Simulation summary

gaseous SiH3Cl, name: chlorosilane by r2SCAN-D4//ωB97X-D3(BJ) (remark: this method's mean absolute error is over its lab check's limit) → IE_v 11.29 eV
gaseous SOF3, name: trifluorooxosulfur by CCSD(T)//ωB97X-D3(BJ) (remark: not checked against measurements) → IE_v 11.50 eV, IE_ad 8.53 eV, VEA 2.74 eV, vertical detachment energy of the anion 5.41 eV
adatom on Mo(110), reaction Mo* + 3 Hacac(g) → Mo(acac)3(g) + 1.5 H2(g) at the added Mo atom (originally bonded to 4 Mo), 1.75 nm² surface cell by r2SCAN+rVV10 (remark: not checked against measurements) → overall ΔE per removed atom -1.86 eV
reaction Hhfac* → hfac* + H* on Rh(211), Hhfac: hexafluoroacetylacetone (enol), hfac: hexafluoroacetylacetonate by harmonic transition-state theory on optB88-vdW//rev-vdW-DF2 (remark: the same calculation in rev-vdW-DF2 missed its lab check on barriers) → 200 °C forward rate constant, log10(k/s⁻¹) 5.5, 300 °C forward rate constant, log10(k/s⁻¹) 6.9, 400 °C forward rate constant, log10(k/s⁻¹) 7.9, log10 of the reverse rate constant in s⁻¹ at 300 °C, per site at unit coverages 4.5, reactive sticking coefficient at 300 °C (log10) 0.0